Task: estimate the r2SCAN result for Pu2PON [P3m1].
Answer: minimum Pu–N interatomic distance 2.27 Å, minimum Pu–O interatomic distance 2.29 Å and minimum Pu–P interatomic distance 2.88 Å

Task: estimate the r2SCAN result for neptunium technetium iridium phosphide (Np2TcIr3P4) [P-4m2].
Answer: minimum Ir–P interatomic distance 2.35 Å, minimum Tc–P interatomic distance 2.42 Å and minimum Np–P interatomic distance 3.07 Å

Q: What does r2SCAN give for lanthanum copper gallium germanide (LaCuGaGe2) [I-4m2]?
A: The minimum Cu–Ge interatomic distance is 2.55 Å, the minimum Ga–Ge interatomic distance is 2.55 Å and the minimum La–Ge interatomic distance is 3.23 Å.

Q: What does r2SCAN give for LaMg2Cu intermetallic [Cmcm]?
A: The minimum Mg–Cu interatomic distance is 2.73 Å and the minimum La–Cu interatomic distance is 2.91 Å.

Q: What does r²SCAN+rVV10 give for calcium tin selenide (Ca4SnSe5) [C2/m]?
A: The minimum Ca–Se interatomic distance is 2.95 Å and the minimum Sn–Se interatomic distance is 3.00 Å.

Q: What does r2SCAN give for sodium lithium actinium arsenide (NaLi2AcAs2) [P-3m1]?
A: The minimum Li–As interatomic distance is 2.70 Å, the minimum Na–Li interatomic distance is 2.82 Å and the minimum Ac–As interatomic distance is 3.24 Å.

Task: estimate the r2SCAN result for VMnIrAl intermetallic [F-43m].
Answer: minimum Mn–Al interatomic distance 2.55 Å, minimum V–Ir interatomic distance 2.55 Å and minimum V–Mn interatomic distance 2.55 Å

Q: What does r2SCAN give for HfAuZn4 [P6/mmm]?
A: The nearest-neighbour Zn–Zn distance is 2.48 Å, the minimum Au–Zn interatomic distance is 2.88 Å and the minimum Hf–Zn interatomic distance is 2.89 Å.

Q: What does r²SCAN+U give for rubidium strontium nickel fluoride (Rb2SrNiF6) [Fm-3m]?
A: The minimum Ni–F interatomic distance is 2.01 Å, the minimum Sr–F interatomic distance is 2.36 Å and the minimum Rb–F interatomic distance is 3.10 Å.

Task: estimate the r²SCAN+rVV10 result for RuBrF4 [P1].
Answer: minimum Ru–F interatomic distance 1.83 Å and nearest-neighbour Br–Br distance 2.35 Å

Q: What does r2SCAN give for ordered RhSn0.5Si0.5 [P2_1/c]?
A: The minimum Rh–Si interatomic distance is 2.39 Å and the minimum Rh–Sn interatomic distance is 2.68 Å.

Task: estimate the r2SCAN result for WCo3 [P-6m2].
Answer: nearest-neighbour Co–Co distance 2.44 Å and nearest-neighbour W–W distance 2.62 Å

Q: What does r2SCAN give for Y2MgPt4Ge3 [P-4m2]?
A: The minimum Pt–Ge interatomic distance is 2.40 Å, the minimum Mg–Pt interatomic distance is 2.61 Å and the minimum Y–Ge interatomic distance is 3.14 Å.

Task: estimate the r²SCAN+rVV10 result for La2Au2Bi intermetallic [P4/mbm].
Answer: nearest-neighbour Au–Au distance 2.80 Å, minimum La–Au interatomic distance 3.11 Å and minimum Au–Bi interatomic distance 3.19 Å

Task: estimate the r2SCAN result for indium gallium germanide (In2Ga2Ge) [P4/mbm].
Answer: nearest-neighbour Ga–Ga distance 2.59 Å, minimum Ga–Ge interatomic distance 2.66 Å and minimum In–Ga interatomic distance 3.00 Å

Task: estimate the r2SCAN result for CaPtInGa intermetallic [Cmc2_1].
Answer: minimum Pt–Ga interatomic distance 2.65 Å, minimum Pt–In interatomic distance 2.73 Å and minimum Ca–Pt interatomic distance 2.96 Å

Task: estimate the r2SCAN result for MnFeCoGa intermetallic [Pmmm].
Answer: minimum Fe–Ga interatomic distance 2.57 Å and minimum Mn–Co interatomic distance 2.57 Å

Task: estimate the r2SCAN result for LaMg9Pd3 intermetallic [C2/m].
Answer: minimum Mg–Pd interatomic distance 2.76 Å and minimum La–Mg interatomic distance 3.36 Å

Q: What does r²SCAN+rVV10 give for K4ZrTe4 [P42/nmc]?
A: The minimum Zr–Te interatomic distance is 2.73 Å and the minimum K–Te interatomic distance is 3.52 Å.

Task: estimate the r²SCAN+rVV10 result for rubidium scandium plutonium sulfide (Rb3Sc2PuS6) [C2/m].
Answer: minimum Sc–S interatomic distance 2.63 Å, minimum Pu–S interatomic distance 2.78 Å and minimum Rb–S interatomic distance 3.20 Å

Task: estimate the r2SCAN result for AgSbS2 [P2/c].
Answer: minimum Sb–S interatomic distance 2.45 Å and minimum Ag–S interatomic distance 2.68 Å

Q: What does r²SCAN+rVV10 give for cesium thallium uranium telluride (Cs3TlU2Te6) [C2/m]?
A: The minimum U–Te interatomic distance is 3.08 Å, the minimum Tl–Te interatomic distance is 3.36 Å and the minimum Cs–Te interatomic distance is 3.66 Å.

Q: What does r2SCAN give for scandium platinum telluride (Sc6PtTe2) [P-62m]?
A: The minimum Sc–Pt interatomic distance is 2.70 Å and the minimum Sc–Te interatomic distance is 3.00 Å.

Task: estimate the r2SCAN result for Ni8CuB2 [C2/m].
Answer: minimum Ni–B interatomic distance 2.03 Å and minimum Ni–Cu interatomic distance 2.33 Å

Q: What does r²SCAN+U give for magnesium cobalt oxide (Mg3Co2O7) [Cmc2_1]?
A: The minimum Co–O interatomic distance is 1.84 Å and the minimum Mg–O interatomic distance is 1.99 Å.

Task: estimate the r2SCAN result for Ba2CaMg16 intermetallic [R3m].
Answer: nearest-neighbour Mg–Mg distance 3.06 Å, minimum Ca–Mg interatomic distance 3.20 Å and minimum Ba–Mg interatomic distance 3.57 Å

Task: estimate the r2SCAN result for ZrNiRhAu intermetallic [Pmmm].
Answer: minimum Ni–Au interatomic distance 2.71 Å and minimum Zr–Rh interatomic distance 2.71 Å

Q: What does r2SCAN give for NaCuTiO3 [Pnma]?
A: The minimum Ti–O interatomic distance is 1.80 Å, the minimum Cu–O interatomic distance is 1.82 Å and the minimum Na–O interatomic distance is 2.25 Å.

Task: estimate the r2SCAN result for half-Heusler ZrNiSn.
Answer: minimum Ni–Sn interatomic distance 2.65 Å and minimum Zr–Ni interatomic distance 2.65 Å

Q: What does r²SCAN+rVV10 give for cesium rubidium cerium chloride (CsRb2CeCl8) [P2/m]?
A: The minimum Ce–Cl interatomic distance is 2.61 Å, the nearest-neighbour Cl–Cl distance is 2.73 Å, the minimum Rb–Cl interatomic distance is 3.15 Å and the minimum Cs–Cl interatomic distance is 3.64 Å.

Task: estimate the r²SCAN+rVV10 result for yttrium magnesium antimonide (YMg2Sb2) [P-3m1].
Answer: minimum Mg–Sb interatomic distance 2.80 Å and minimum Y–Sb interatomic distance 3.19 Å

Task: estimate the r²SCAN+rVV10 result for cerium gallium bromide (CeGaBr) [P-3m1].
Answer: nearest-neighbour Ga–Ga distance 2.53 Å, minimum Ce–Br interatomic distance 3.05 Å and minimum Ce–Ga interatomic distance 3.05 Å